amorphous In-Ga-O with In:Ga = 1:1, In atom (bonded to 7 O; to 6 O without the defect; 3.84 Å from the defect) at an O vacancy (charge +2; the missing O was bonded to 3 In and 1 Ga; nearest metals In at 2.0 Å, In at 2.1 Å, Ga at 2.3 Å, In at 2.5 Å and Ga at 3.3 Å) by HSE06 on r²SCAN geometries (remark: such values missed their lab check, which had only other elements; a learned potential made the glass) -> indium-115 quadrupolar coupling C_Q -201 MHz
AlN(10-10), with one F on each top Al and one H on each top N, Cl atom (bonded to Al of the surface; accepting an H bond from N) of reacted BCl3 (split into BCl2F (with F from the slab, with no bond to the surface) and Cl (on Al)), coverage 1.08 per nm² by PBEsol ΔSCF on r²SCAN+rVV10 geometries (remark: its lab check passed, but had no case like this; other products may be lower) -> BE(Cl 2p3/2) relative to E_vac of the surface prior to adsorption (single-line experimental calibration) 205.07 eV